Within r²SCAN, an O atom (bonded to 2 In and 1 Ga; 3.57 Å from the defect) at an O vacancy holding one H (charge -1; as H on metal; the missing O was bonded to 3 In; nearest metals In at 1.8 Å, In at 2.3 Å, In at 2.5 Å, Zn at 2.9 Å and Ga at 3.0 Å) in amorphous 2:3:1 indium-gallium-zinc oxide (remark: not checked against measurements; a learned potential made the glass; metals trap two of the electrons, and in HSE06 such forms are almost never as stable as charge +1; without the cell's charged background, about 0.2 eV higher per unit of positive charge; with the core hole its sign may differ) is found to have an O 1s binding energy shift in the initial-state approximation, relative to the O mean in the pristine film of -0.28 eV and an initial-state oxygen 1s core-electron binding energy minus that of the same atom without the defect of -0.28 eV. Within r²SCAN, an O atom (bonded to 2 In and 2 Ga; 3.59 Å from the defect) at an O vacancy (charge 0; the missing O was bonded to 1 In and 2 Ga; nearest metals In at 1.7 Å, Ga at 1.8 Å, Ga at 2.6 Å, Ga at 3.1 Å and In at 3.8 Å) in amorphous In-Ga-Zn oxide (In:Ga:Zn = 3:2:1) (remark: not checked against measurements; a learned potential made the glass; with the core hole its sign may differ) is found to have an O 1s binding energy shift in the initial-state approximation, relative to the O mean in the pristine film of 0.45 eV and an initial-state oxygen 1s core-electron binding energy minus that of the same atom without the defect of -0.02 eV. Within r²SCAN, an O atom (bonded to 2 Ga and 1 Zn; 2.79 Å from the defect) at an O vacancy holding one H (charge +1; as H on metal; the missing O was bonded to 2 Ga and 2 Zn; nearest metals Ga at 1.7 Å, Ga at 2.2 Å, Zn at 2.5 Å, Zn at 2.5 Å and Zn at 2.9 Å) in amorphous gallium zinc oxide with an atomic Ga:Zn ratio of 2:1 (remark: not checked against measurements; a learned potential made the glass; without the cell's charged background, about 0.2 eV higher per unit of positive charge; with the core hole its sign may differ) is found to have an O 1s binding energy shift in the initial-state approximation, relative to the O mean in the pristine film of 0.19 eV and an initial-state oxygen 1s core-electron binding energy minus that of the same atom without the defect of 0.13 eV. An O atom (bonded to 3 In and 1 Zn; 3.23 Å from the defect) at an O vacancy with one H 2.3 Å away (charge -1; as H on metal; the missing O was bonded to 2 In and 2 Zn; the metals nearest to the vacant site are Zn at 1.6 Å, In at 1.8 Å, Zn at 1.9 Å, In at 2.3 Å and Ga at 3.4 Å) in amorphous InGaZnO4 (cooled at 270 K/ps) was studied in r²SCAN (remark: not checked against measurements; a learned potential made the glass; it may ionize in a larger cell; metals trap two of the electrons, and in HSE06 such forms are almost never as stable as charge +1; without the cell's charged background, about 0.2 eV higher per unit of positive charge; with the core hole its sign may differ), where its O 1s binding energy shift in the initial-state approximation, relative to the O mean in the pristine film equals -0.07 eV and its initial-state oxygen 1s core-electron binding energy minus that of the same atom without the defect equals -0.24 eV.